First-principles data

r²SCAN run on V_O+F near the 4H-SiC(0001)/Al2O3 interface, a-Al2O3, 0.8 Å from interface 1 with the Si-terminated (0001) face of 4H-SiC (remark: one site in one model; a lower structure may be missing; not checked against measurements) finished: energy released on capture of an isolated fluorine atom from vacuum (EF − EV = 0 in 4H-SiC) = 6.27 eV
HSE06 run on 3C-carborundum, Au atom occupying a Si lattice site (AuSi), net magnetization 2 μB (q = +1), 3 μB (q = 0) (remark: from an extrapolated curve; such barriers missed their lab check, and real ones can be far lower) finished: height of the crossing point above the initial-state minimum in the configuration coordinate diagram, hole capture at q = 0 = 0.15 eV
r²SCAN run on fluorinated rutile GeO2(110), with 5.6 terminal F and 5.6 bridging F per nm², recoil ejection of GeF from the surface, outward normal kick, whole GeF moiety with shared ligands, anchored by 4 Ge-O, 1 Ge-F and 1 F-Ge bonds, Ge 1.96 Å below the highest atom, 1.07 nm² cell, 0 K (remark: not checked against measurements) finished: single-point removal energy of neutral GeF with no geometry optimization = 13.25 eV
HSE06 run on Ga on Si's site near the interface of Si3N4 on the polar faces of Al0.25Ga0.75N, 2.8 Å into the amorphous Si3N4 from interface 2, the N face, (000-1), of Al0.25Ga0.75N against Si3N4, at a site bonded to 4 N (remark: one site in one model; not converged with the cell's size; this method missed its lab check) finished: U_eff = E(q+1) + E(q−1) − 2E(q) at q = -1 = 3.58 eV, U_eff = E(q+1) + E(q−1) − 2E(q) at q = -2 = -0.80 eV
rev-vdW-DF2 run on SiH2I adsorbed on the CH3-precovered Si-terminated NbSi2(10-12) surface (7.8 CH3/nm²), supercell area of 1.53 nm² (remark: this method missed its lab check on clean surfaces; the surface itself rearranges; an adsorbed state may be short-lived; may include a further rebuilding of the surface) finished: formation energy (gas-phase references: SiH4, HI, H2) = -1.00 eV
ωB97X-D3(BJ) run on transition state of the gas-phase reaction Mo(N(CH3)2)4 + C6H5OH → Mo(OC6H5)(N(CH3)2)3 + HN(CH3)2, singlet path; second reactant: a molecular model of a phenolic hydroxyl; surface modeled: an oxidised carbon mask, or a resist finished: r(H–N) for the bond being formed = 1.31 Å, MBO(H···N) for the bond being formed = 0.39
LAK ΔSCF on r2SCAN geometries run on TaN(001)/a-SiO2/TaN(001) (+4.0 O/nm²), O atom (bonded to 1 Si at 1.64 Å and 1 Ta at 1.91 Å with an angle of 134°; 2.5 Å from the defect's centre; 2.0 Å into the amorphous SiO2 from the electrode's outer plane) at an O vacancy (3.9 Å into the amorphous SiO2 from the electrode's outer plane) in a stack (remark: atoms' shifts narrowly missed their lab check; one small model of the interface) finished: O 1s BE shift vs. the same atom without the defect = 0.13 eV
TASK run on O-vacancy defect close to the Al2O3-on-GaAs(001) interface (GaAs termination: As), a-Al2O3 region, 5.9 Å from interface 1 (top face of As-terminated GaAs(001) facing Al2O3), 3-fold coordinated to Al (remark: one site in one model; one charge is only metastable; includes a wider rearrangement of the stack; not converged with the cell's size; a lower structure may be missing; the same calculation in HSE06 missed its lab check) finished: thermodynamic charge-state transition energy (+2/0) from the valence band top of GaAs = -0.76 eV